Calculated properties

Crystal & Case & Method & Remark & Activation energy of diffusion for the defect in the +2 charge state, 100–400 °C [eV] & Common logarithm of the pre-exponential diffusion constant D₀ in cm² s⁻¹, charge state +2, 100 to 400 °C \\
\hline
an O vacancy in amorphous InGaZnO4 of low density (4.75 g/cm³) & 168-atom sample no. 8 & HSE06 + transition-state theory with r2SCAN prefactors & a learned potential made the glass; not checked against measurements; corrected for the glass's own relaxation; a lower path may be missing & 1.36 & -2.6 \\